Calculated properties

LDA run on Ga₂Al₂GeO₈ (C2/m, #12), point defect Pb_Ga, 1 in every 4 substituted (remark: doubtful) finished: net spin magnetic moment per cell = 0.047 μ_B, max. atomic spin moment m_s = 0.011 μ_B
GGA-PBE run on ordered W₀.₂₅Mo₀.₇₅Te₂ (Imm2, #44), point defect Moᵢ (q = 0), supercell of 24 atoms (remark: doubtful) finished: net spin magnetic moment per cell = 0.140 μ_B, max. atomic spin moment m_s = 0.033 μ_B
GGA-PBE run on Si₂CN₄ (Aea2, #41), point defect V_N (q = 0) (3-fold site), supercell of 28 atoms finished: net spin magnetic moment per cell = 1 μ_B, max. atomic spin moment m_s = 0.166 μ_B
GGA-PBEsol run on Rb₂MoAgCl₆ (Fm3̄m, #225), point defect Se_Cl, 1 in every 18 substituted finished: net spin magnetic moment per cell = 8 μ_B, max. atomic spin moment m_s = 2.374 μ_B
GGA-PBEsol run on ordered Sn₀.₂Si₀.₈C (R3m, #160), point defect V_Si (q = 0) (site 2 of 4), supercell of 40 atoms (remark: doubtful) finished: net spin magnetic moment per cell = 0.241 μ_B, max. atomic spin moment m_s = 0.101 μ_B
LDA run on CdMn₃Se₄ (P3m1, #156), point defect Bi_Se (site 4 of 4), 25% Bi doping, +2.4% biaxial strain in the (0001) plane finished: net spin magnetic moment per cell = 14 μ_B, max. atomic spin moment m_s = 4.219 μ_B
GGA-PBE run on InAlO3 (R3c), Zn substituting for Al, 1 in 8 finished: net spin magnetic moment per cell = 1 μ_B, max. atomic spin moment m_s = 0.090 μ_B
r²SCAN run on lonsdaleite (carbon) (P6₃/mmc, #194), point defect Hᵢ (q = 0), supercell of 72 atoms finished: net spin magnetic moment per cell = 1 μ_B, max. atomic spin moment m_s = 0.142 μ_B